{"formula": "TaNb5C3Se6", "sg": "Cm", "xc": "r2SCAN+D3(BJ)", "mean distance from Nb to its 3 nearest neighbours [Å]": 2.244, "mean distance from Ta to its 3 nearest neighbours [Å]": 2.223}